Simulation summary

Zn2Sn2AsP3 in #5 was studied in AMSET without the carriers' screening of phonons (r²SCAN's bands fitted to HSE06's, with spin-orbit coupling), where its electron mobility at n = 10¹⁹ cm⁻³ and 300 K (AMSET) equals 754 cm² V⁻¹ s⁻¹.